First-principles data

Crystal, System, Functional, Remark, Result
H₂O/Mo(110) with 2.3 EtCp nm⁻² preadsorbed, supercell area of 1.75 nm², r²SCAN+rVV10//rev-vdW-DF2, the same calculation in rev-vdW-DF2 missed its lab check on clean surfaces, energy of adsorption (negative = exothermic) -0.48 eV
HCHO/Ru(0001) with 1.9 EtCp nm⁻² preadsorbed, supercell area of 1.59 nm², RPBE//rev-vdW-DF2, the same calculation in rev-vdW-DF2 missed its lab check on clean surfaces, energy of adsorption (negative = exothermic) -0.25 eV
Al(CH3)2Cl adsorbed on Al-terminated θ-CuAl2(001) precovered with 1.1 iPr-amd per nm², "1.83 nm² cell, iPr-amd: N,N'-diisopropylacetamidinate", rev-vdW-DF2, this method missed its lab check on clean surfaces, energy of adsorption (negative = exothermic) -1.36 eV
"Ta(NMe2)5 adsorbed on hydroxylated monoclinic HfO2(001), with 7.6 bridging OH per nm²", "intact molecule, surface coverage 0.95 nm^-2", ωB97M-V//r²SCAN+rVV10, not checked against measurements, "adsorption energy, defined as E(adsorbate/surface) − E(surface) − E(free adsorbate) -1.34 eV"
Si₂Cl₆ on an otherwise clean Pd(111) surface, "intact molecule, surface coverage 0.95 nm^-2", r²SCAN+rVV10, "this method missed its lab check; at best metastable, as a reacted form is lower in r2SCAN+rVV10", "adsorption energy, defined as E(adsorbate/surface) − E(surface) − E(free adsorbate) -1.18 eV"
CH₂CHCCH on Al-terminated NiAl(100), -, RPBE//rev-vdW-DF2, the same calculation in rev-vdW-DF2 missed its lab check, energy of adsorption (negative = exothermic) -2.83 eV; formation energy ΔEf with respect to gaseous CH₄ and H₂ 4.29 eV
SiH₂I₂ on α-cristobalite SiO₂(101) with 4.9 F/nm², "intact molecule, surface coverage 0.61 nm^-2", RPBE-D3//r²SCAN+rVV10, not checked against measurements, "adsorption energy, defined as E(adsorbate/surface) − E(surface) − E(free adsorbate) -0.44 eV"
SiH₃Cl on Co/Si-terminated CoSi(100) in the presence of preadsorbed silicon (13.7 × 10¹⁴ atoms/cm²), supercell area of 1.17 nm², RPBE//rev-vdW-DF2, the same calculation in rev-vdW-DF2 missed its lab check on clean surfaces, energy of adsorption (negative = exothermic) 0.18 eV
"WF6 adsorbed on bare diamond(100), with symmetric dimers (2×1)", "coverage 0.99 per nm², intact", r²SCAN+rVV10, "this method missed its lab check; a lower magnetic state wasn't used; at best metastable, as a reacted form is lower in r2SCAN+rVV10", "adsorption energy, defined as E(adsorbate/surface) − E(surface) − E(free adsorbate) -0.41 eV"
SiH3N(CH3)2 adsorbed on Si-terminated tetragonal MoSi2(112) precovered with 5.6 I per nm², 1.24 nm² cell, optB88-vdW//rev-vdW-DF2, "the same calculation in rev-vdW-DF2 missed its lab check on clean surfaces; the surface itself rearranges; the layer rearranges into a higher form than its reference, and a lower one may exist; the search may have missed a lower arrangement of the layer", energy of adsorption (negative = exothermic) -0.40 eV; weakening of adsorption relative to the clean surface (positive if weaker) 0.90 eV
MeOH adsorbed on bare TaC(100), "coverage 0.78 per nm², intact", vdW-DF2, the same calculation in r2SCAN+rVV10 missed its lab check, "adsorption energy, defined as E(adsorbate/surface) − E(surface) − E(free adsorbate) -0.76 eV"
CH₃CH₂OH adsorbate on the Rh(111) slab with a pre-existing adlayer of 1.9 Cp rings/nm², supercell area of 1.57 nm², rev-vdW-DF2, this method missed its lab check on clean surfaces, energy of adsorption (negative = exothermic) -0.63 eV
adsorbed I atom on the Al-terminated Al₃Ta(110) surface precovered with 8.6 C atoms/nm², supercell area of 1.4 nm², optB88-vdW//rev-vdW-DF2, the same calculation in rev-vdW-DF2 missed its lab check on clean surfaces; the surface itself rearranges; the layer rearranges into a lower form than its reference; the layer has a lower arrangement that the search missed; may include a further rebuilding of the surface, energy of adsorption (negative = exothermic) -3.79 eV
"HfCp(NMe2)3 adsorbed on bare CoSi2(111), ending in a Si-Co-Si trilayer", "intact molecule, surface coverage 0.91 nm^-2", rev-vdW-DF2, "not checked against measurements; partly dissociated, with a bond stretched by over 18%", "adsorption energy, defined as E(adsorbate/surface) − E(surface) − E(free adsorbate) -2.16 eV"
Si(CH3)3(OCH(CH2N(CH3)2)(CH3)) adsorbed on Cu(111), -, RPBE//rev-vdW-DF2, the same calculation in rev-vdW-DF2 missed its lab check, "energy of adsorption (negative = exothermic) 0.59 eV; E_f vs. CH₄(g), NH₃(g), H₂O(g), SiH₄(g) and H₂(g) 6.82 eV"
Al(CH3CH(CH2)CH3)3 adsorbed on Al-terminated RuAl(100) precovered with 1.9 Me-amd per nm², "1.61 nm² cell, Me-amd: N,N'-dimethylacetamidinate", r²SCAN+rVV10//rev-vdW-DF2, the same calculation in rev-vdW-DF2 missed its lab check on clean surfaces, energy of adsorption (negative = exothermic) -1.57 eV; weakening of adsorption relative to the clean surface (positive if weaker) 0.26 eV